Computed values

r2SCAN meta-GGA run on CuZnSn2O6 in R3 (remark: doubtful: the run may have ended in a false, metastable or unconverged electronic or spin state; without LO-TO splitting) finished: ω_max(Γ) = 688 cm⁻¹